Compound  Case  Theory  Remark  net Nb growth per cycle at 200 °C [atoms/nm²]  net Si growth per cycle at 200 °C [atoms/nm²]
NbSi₂ thermal ALD with alternating Nb(CH₃)₃Cl₂ and Si₃H₈ pulses, Nb(CH₃)₃Cl₂ first, on Si-terminated NbSi₂(10-12)  doses: 10 Pa for 2 s then 100 Pa for 10 s, with 5 s purges  a mean-field microkinetic model on r²SCAN+rVV10//rev-vdW-DF2 (worse than guessing on published processes)  this model missed its lab check; the model has no sink for the precursor's carbon, so any that stays limits growth; some by-products' volatility is assumed; saturation is unsure, as dense layers rebuild the surface; no growth of NbSi2, with solid SiC favoured; that may be false, as this functional puts deposition too far uphill; not yet steady  0.00  0.0071